Task: estimate the LAK on r²SCAN geometries result for an O atom (bonded to 2 In, 1 Ga and 1 Zn; 3.36 Å from the defect) at an O vacancy holding one H (charge -1; as H on metal; the missing O was bonded to 3 In and 1 Ga; nearest metals Ga at 2.0 Å, Ga at 2.2 Å, In at 2.3 Å, In at 2.3 Å and In at 2.9 Å) in non-crystalline InGaZnO₄ (remark: such values missed their lab check; a learned potential made the glass; metals trap two of the electrons, and in HSE06 such forms are almost never as stable as charge +1; includes a lasting rearrangement of the glass).
Answer: C_Q(¹⁷O) 2.28 MHz